We ran r2SCAN+rVV10//rev-vdW-DF2 on SiF<sub>2</sub>CH<sub>3</sub>* → SiFCH<sub>3</sub>* + F* on Mo(110) (remark: not checked against measurements) and found that its reaction energy (each species adsorbed separately) is 0.17 eV.

We ran transition-state theory on rev-vdW-DF2//r2SCAN+rVV10 on the reaction HfCpCl3 → C5H4Cl3Hf* + H* (by C-H scission; HfCpCl3 = trichloro(cyclopentadienyl)hafnium) on clean W(110) surface (at a gas pressure of 10 Pa, in a 1.13 nm² simulation cell) (remark: this method missed its lab check on sticking probabilities; a lower path may exist; with estimated vibrations) and found that its log10 of the reverse rate constant in s⁻¹ (250 °C) is 2.4 and its log10 of the reaction probability per collision (250 °C) is 0.0.